crystal & symmetry & case & functional & c-axis lattice thermal conductivity at room temperature from the Boltzmann transport equation with HSE06 [W/(m·K)] \\
\hline
hexagonal scandium oxysulfide (Sc$_2$O$_2$S) & P6$_3$/mmc, no. 194 & temperature: 300, grain: 20 & DFT-HSE06 & 11.21 \\
tetragonal ordered Ga$_{0.5}$Al$_{0.5}$Sb & P-4m2, no. 115 & temperature: 300 & DFT-HSE06 & 42.83 \\
chalcopyrite zinc germanium nitride & - & temperature: 300 & DFT-HSE06 & 70.60 \\
BeH2 & I-42d & temperature: 300 & DFT-HSE06 & 15.01 \\
B3 magnesium selenide & - & temperature: 300 & DFT-HSE06 & 25.59 \\
tetragonal Zn$_2$PtO$_4$ & P4$_1$22, no. 91 & temperature: 300 & DFT-HSE06 & 21.34 \\
cubic magnesium cobalt sulfide (MgCo$_2$S$_4$) & Fd-3m, no. 227 & temperature: 300 & DFT-HSE06 & 25.93 \\
cubic lutetium oxyhydride (LuHO) & F-43m, no. 216 & temperature: 300 & DFT-HSE06 & 31.35 \\
tetragonal gallium antimonate (GaSbO$_4$) & P-42$_1$m, no. 113 & temperature: 300 & DFT-HSE06 & 26.68 \\
LaCuO3 & Pnma & temperature: 300 & DFT-HSE06 & 7.30 \\
AlAsO4 & Cmmm & temperature: 300 & DFT-HSE06 & 70.18 \\
triclinic Ti$_4$TeO$_{11}$ & P-1, no. 2 & temperature: 300 & DFT-HSE06 & 2.76 \\